With HSE06, we obtain for Sc2AlN3 (space group P-3m1) a calculated electronic band gap of 1.4 eV.